Simulation summary

Task: estimate the r²SCAN result for a Ga atom (bonded to 4 O; 3.99 Å from the defect) at interstitial H (charge +1; as a hydroxyl; nearest metals Ga at 2.4 Å, Ga at 2.6 Å, Zn at 2.7 Å, Zn at 2.9 Å and In at 3.2 Å) in a-InGaZnO4 (low density, 4.75 g/cc) (remark: not checked against measurements; a learned potential made the glass; without the cell's charged background, about 0.2 eV higher per unit of positive charge; with the core hole its sign may differ).
Answer: initial-state Ga 1s core-level binding energy shift relative to the Ga average in the defect-free film 0.83 eV and change in the atom's initial-state Ga 1s binding energy on introducing the defect 0.13 eV

Task: estimate the r²SCAN result for a Ga atom (bonded to 4 O; 3.51 Å from the defect) at an O vacancy (charge 0; the missing O was bonded to 1 In, 1 Ga and 1 Zn; nearest metals Ga at 1.6 Å, Zn at 1.8 Å, In at 2.0 Å, Zn at 3.4 Å and Ga at 3.5 Å) in amorphous indium gallium zinc oxide with an atomic ratio of In:Ga:Zn = 1:2:1 (remark: not checked against measurements; a learned potential made the glass; with the core hole its sign may differ).
Answer: initial-state Ga 1s core-level binding energy shift relative to the Ga average in the defect-free film 0.16 eV and change in the atom's initial-state Ga 1s binding energy on introducing the defect 0.06 eV

Q: What does r²SCAN give for a Ga atom (bonded to 5 O; 1.98 Å from the defect) at an O vacancy holding one H (charge +1; as H on metal; the missing O was bonded to 3 Ga; nearest metals Ga at 1.8 Å, Ga at 2.0 Å, Ga at 2.3 Å, Ga at 3.1 Å and Ga at 3.2 Å) in am-Ga2O3 (remark: not checked against measurements; a learned potential made the glass; without the cell's charged background, about 0.2 eV higher per unit of positive charge; with the core hole its sign may differ)?
A: The initial-state Ga 1s core-level binding energy shift relative to the Ga average in the defect-free film is 0.17 eV and the change in the atom's initial-state Ga 1s binding energy on introducing the defect is 0.34 eV.

Q: What does r²SCAN give for a Ga atom (neighbours O at 1.96, 1.97, 2.00 and 2.04 Å; H at 1.63 and 1.78 Å; nearest metal Ga at 2.93 Å; 1.63 Å from the defect) at an O vacancy holding two H (charge 0; as two H on metals; the missing O was bonded to 1 In and 2 Ga; nearest metals Ga at 1.8 Å, In at 2.1 Å, Ga at 2.5 Å, Zn at 3.3 Å and Ga at 3.4 Å) in amorphous indium gallium zinc oxide with an atomic ratio of In:Ga:Zn = 2:3:1 (remark: not checked against measurements; a learned potential made the glass; with the core hole its sign may differ)?
A: The initial-state Ga 1s core-level binding energy shift relative to the Ga average in the defect-free film is -0.28 eV and the change in the atom's initial-state Ga 1s binding energy on introducing the defect is 0.19 eV.

Task: estimate the r²SCAN result for a Ga atom (bonded to 5 O; to 4 O without the defect; 2.48 Å from the defect) at interstitial H (charge +1; as a hydroxyl; nearest metals Ga at 2.4 Å, Ga at 2.5 Å, Zn at 2.8 Å, Zn at 2.9 Å and Zn at 3.3 Å) in gallium zinc oxide (amorphous, 2 Ga per 1 Zn) (remark: not checked against measurements; a learned potential made the glass; includes a lasting rearrangement of the glass; without the cell's charged background, about 0.2 eV higher per unit of positive charge; with the core hole its sign may differ).
Answer: initial-state Ga 1s core-level binding energy shift relative to the Ga average in the defect-free film 0.21 eV and change in the atom's initial-state Ga 1s binding energy on introducing the defect -0.11 eV

Q: What does r²SCAN give for a Ga atom (bonded to 4 O; 2.50 Å from the defect) at interstitial H (charge -1; as H on metal; nearest metals Zn at 1.8 Å, In at 1.8 Å, Ga at 2.5 Å, Ga at 3.1 Å and In at 3.2 Å) in amorphous indium gallium zinc oxide with an atomic ratio of In:Ga:Zn = 2:2:1 (remark: not checked against measurements; a learned potential made the glass; usually not the lowest form at this charge; without the cell's charged background, about 0.2 eV higher per unit of positive charge; with the core hole its sign may differ)?
A: The initial-state Ga 1s core-level binding energy shift relative to the Ga average in the defect-free film is -0.04 eV and the change in the atom's initial-state Ga 1s binding energy on introducing the defect is -0.19 eV.

Q: What does r²SCAN give for a Ga atom (neighbours O at 1.85, 1.89, 1.91 and 2.03 Å; H at 1.67 Å; nearest metal Ga at 2.79 Å; 1.67 Å from the defect) at an O vacancy holding one H (charge -1; as H on metal; the missing O was bonded to 2 In and 2 Ga; nearest metals Ga at 2.0 Å, In at 2.1 Å, In at 2.2 Å, Ga at 2.2 Å and In at 3.5 Å) in amorphous indium gallium zinc oxide with an atomic ratio of In:Ga:Zn = 3:2:1 (remark: not checked against measurements; a learned potential made the glass; metals trap two of the electrons, and in HSE06 such forms are almost never as stable as charge +1; without the cell's charged background, about 0.2 eV higher per unit of positive charge; with the core hole its sign may differ)?
A: The initial-state Ga 1s core-level binding energy shift relative to the Ga average in the defect-free film is -0.25 eV and the change in the atom's initial-state Ga 1s binding energy on introducing the defect is -0.22 eV.

Q: What does r²SCAN give for a Ga atom (neighbours O at 1.89, 1.92, 2.01 and 2.08 Å; H at 1.53 Å; nearest metal Ga at 2.77 Å; 1.53 Å from the defect) at an O vacancy holding two H (charge 0; as two H on metals; the missing O was bonded to 3 Ga; nearest metals Ga at 2.0 Å, Ga at 2.0 Å, Ga at 2.5 Å, Ga at 3.2 Å and Ga at 3.6 Å) in amorphous In-Ga oxide (In:Ga = 1:5) (remark: not checked against measurements; a learned potential made the glass; with the core hole its sign may differ)?
A: The initial-state Ga 1s core-level binding energy shift relative to the Ga average in the defect-free film is -0.51 eV and the change in the atom's initial-state Ga 1s binding energy on introducing the defect is -0.44 eV.